DFT results

With revTPSS, we obtain for the (11-20) surface of ordered AlP₀.₇₅As₀.₂₅ (space group #156) (9.7 Å film) a VBM depth below vacuum of 5.68 eV.
Calculations on a (10-10) film of CoPt2O6 (about 13 Å thick (on the ordered crystal's own axes), with Se for the outermost O) with GGA-PBEsol yield a net magnetic moment μ of 0.40 Bohr magnetons per atom.
Calculations on oxygen-site fluorine (F_O) (next to 3 Mg and 1 Zn) in ordered Mg₀.₅Zn₀.₅O (space group #26) (1 in 16) with HSE (remark: doubtful: it includes the strain energy of another functional's geometry) yield an energy of substitution of 0.84 eV.
With PBEsol+DMFT, we obtain for the (001) surface of LuNiAl2 (space group Cmcm) (6.8 Å film) a maximum long-time d-shell magnetic moment in the paramagnetic phase of 0.038 Bohr magnetons, a largest unscreened (instantaneous) d-shell local moment of 0.992 Bohr magnetons and a quasiparticle mass renormalisation of 1.054.
Calculations on a neutral nickel antisite on the silicon site (Ni_Si) in HfNi₄Si₂ (space group #136) (28-atom cell) with r²SCAN yield an average outward breathing displacement of the defect's nearest neighbours of 0.033 Å and a maximum host-atom displacement of 0.146 Å.
Calculations on the (110) surface of LiAlTe2 (space group I-42d) (15.7 Å film) with HISS yield a calculated VBM–CBM gap of 3.17 eV.
With GGA-PBEsol, we obtain for iron-site manganese (Mn_Fe) in Co₂FeSi (space group #123) (1 in 8) a DOS within ~0.4 eV of E_F of 0.849 states/eV per atom, a spin polarization near E_F of -49.09 %, a cell spin magnetic moment of 41.77 Bohr magnetons and a max. atomic spin moment m_s of 2.987 Bohr magnetons.
Calculations on HfMoN (space group P4/nmm) with r²SCAN yield a second-order elastic constant C33 of 474.0 GPa, a second-order elastic constant C44 of 128.1 GPa, a Poisson's ratio from the Hill-averaged bulk and shear moduli of 0.253, a longitudinal sound speed in the polycrystalline material of 6.281 km/s, a S-wave velocity of the polycrystalline material of 3.612 km/s and an elastic Debye temperature θ_D of 506.1 K.
With PET-OMat-S (machine-learned potential), we obtain for Pb substituting for Hf (13-fold site) in Hf3Te2 (space group I4/mmm) (1 in 15) (remark: doubtful: it includes the strain energy of another functional's geometry) an energy of substitution of 1.68 eV.
With mTASK, we obtain for oxygen-site germanium (Ge_O) in rutile stannic oxide (space group #136) (25% Ge) (remark: doubtful) a refractive index n (λ = 589 nm) of 2.521.
With TASK, we obtain for Al₇Y₃Zn₄ (space group #2) a DOS within ~0.4 eV of E_F of 0.305 states/eV per atom.
With HSE, we obtain for a neutral Sc-on-Na antisite (site 2 of 2) in Na2LiScCl6 (space group R3) (40-atom cell) a calculated widest gap in the density of states around E_F of 3.525 eV, a calculated E_gap (HOMO-LUMO) of 0.000 eV, a cell spin magnetic moment of 2 Bohr magnetons and a max. atomic spin moment m_s of 0.479 Bohr magnetons.
With HSE, we obtain for a free-standing 2D crystal of ordered InSe₀.₇₅S₀.₂₅ an a of 4.000 Å, a lattice parameter b of 6.924 Å and a thickness between the outermost atoms of 5.350 Å.
Calculations on HfN₄O₂Zr₃ (space group #38) with HSE yield an alloy formation enthalpy from the I4/mmm parent compounds Zr₂N₂O and Hf₂N₂O of 1.195 meV/atom.
With LAK, we obtain for a neutral potassium-site vacancy (V_K) in HInK (space group #166) (24-atom cell) (remark: doubtful: the moment doesn't fit the electron count, so bands are partly filled on this k-mesh) a calculated E_gap (HOMO-LUMO) of 0.000 eV.
With r²SCAN+SOC, we obtain for a neutral germanium antisite on the molybdenum site (Ge_Mo) in GeMo₃Nb₃Sn (space group #146) (32-atom cell, from the pure elements) (remark: doubtful: it includes the strain energy of another functional's geometry) a formation enthalpy of 1.65 eV.
With rMS-RPBEl, we obtain for Heusler Co₂FeGe a max. atomic spin moment m_s of 3.046 Bohr magnetons.
With GGA-PBEsol, we obtain for Zr substituting for V in Sc2VNi9 (space group P4/mmm) (1 in 4) a DOS within ~0.4 eV of E_F of 0.775 states/eV per atom.
With r²SCAN+D3(BJ)-ATM+SOC, we obtain for the (001) surface of Mg₂Y (space group #141) (20.6 Å film) a work function of 3.01 eV.
With r²SCAN+rVV10, we obtain for FeTi₂ (space group #139) a DOS within ~0.2 eV of E_F of 1.053 states/eV per atom and a mean magnitude of the group velocity on the Fermi surface of 2.624 10⁵ m/s.
Calculations on the (100) surface of LaPd4Sn2 (space group P42/mnm) (4.0 Å film) with WC yield a DOS within ~0.2 eV of E_F of 0.779 states/eV per atom.
With WC, we obtain for the (010) surface of InRh₂Y₂ (space group #71) (8.7 Å film) a DOS within ~0.2 eV of E_F of 0.739 states/eV per atom.
With r²SCAN, we obtain for B₄Nb (space group #12) an elastic Debye temperature θ_D of 991.3 K.
With GGA-PBEsol, we obtain for a neutral yttrium-site vacancy (V_Y) in GeHfY (space group #129) (24-atom cell, from the pure elements) a formation enthalpy of 3.82 eV.